Formula  Symmetry  Method  Formation enthalpy [eV atom⁻¹]
Ti3Ni2Al  Pmc2_1  r2SCAN  -0.36
ZrCuAu  P-6m2  r2SCAN  -0.39